- triclinic Sr5Ca3Ru2N8 in P1: HSE06 hybrid DFT (remark: doubtful: the cell and its end members may not have kept one structure) energy of mixing ΔE_mix (reference states: Ca4RuN4 and Sr4RuN4, both in space group P-1) 1.154 meV per atom